{"compound": "hcp Al", "system": "+1.6% uniaxial strain along [0001]", "method": "DFT (PBEsol)", "remark": "doubtful: the k-mesh, or the interpolation on it, may be too coarse", "strain energy Es [meV atom⁻¹]": 2.440, "stress along the uniaxial loading direction (positive for tension) [GPa]": 2.477}